Simulation summary

At the HSE06 hybrid DFT level, Ti2VMo5N4 (space group Pmm2) shows a density of states within about 0.4 eV of the Fermi level of 0.393 states/eV per atom.
According to DFT-LDA, ordered Ba0.5Sr0.5Co2O3 (space group C2/m) has a density of states within about 0.4 eV of the Fermi level of 0.933 states/eV per atom, a spin polarisation near the Fermi level of -65.43 % and a largest spin moment on one atom of 1.446 μB.